First-principles data

We ran r2SCAN+rVV10 on one K atom on free-standing pristine monolayer 1H-WSe2 (where it lands) and found that its Bader charge of K is 0.89 e and its shortest K-Se distance is 3.20 Å.